DFT results

Q: What does r2SCAN+rVV10 give for SnHgLi$_{2}$Se$_{4}$ (#121)?
A: The B$_{0}$ is 37 GPa.

Task: estimate the evGW0 result for SnCdP$_{2}$ chalcopyrite.
Answer: calculated energy gap 1.2 eV
Experiment gives SnCdP2 (I-42d) a band gap of 1.17 eV (chalcopyrite, direct, lowest interband transition A).

Task: estimate the r2SCAN+rVV10 result for Ba3H5I (Cmcm).
Answer: modulus of elasticity in shear 19 GPa and elastic modulus (E) 47 GPa

Q: What does derived from a search for surface states (r2SCAN+rVV10) give for Nd2S3 (Pnma) (remark: 4f levels left out)?
A: The bulk bandgap retention at the surface with a semilocal functional is 100 %.